According to SevenNet-0 (machine-learned potential), TaNbAu8 [Cmmm] (remark: doubtful: it relaxed to a cell whose proportions differ from the given one's by over 8%) has a highest zone-centre vibration of the computed cell of 177.8 cm⁻¹ and an energy of mixing from TaAu4 and NbAu4 in the I4/mmm structure of -0.849 meV/atom. At the SevenNet-l3i5 (machine-learned potential) level, Mg3GaO [Pm-3m] shows a shear modulus (Hill average) of 32.70 GPa, a Young's modulus (Hill average) of 86.65 GPa, an elastic constant C11 of 117.8 GPa, an elastic constant C12 of 64.88 GPa, an elastic constant C44 of 37.67 GPa and a Poisson's ratio (Hill average) of 0.325.